Computed values

At the r2SCAN+rVV10 level, a suspended 6-cation-layer-thick TiO2 membrane cut parallel to the (001) plane of anatase (I41/amd) (2×2 in-plane cell, uptake of 1 NH3 per face per 57 Å²) (remark: not checked against measurements; these methods wrongly put other TiO2 phases below rutile) shows an energy with respect to bulk rutile (P42/mnm) and gas-phase NH3 at 0 K of 300.6 meV per cation and a parent-crystal energy referenced to the bulk P42/mnm rutile phase of -4.3 meV per cation.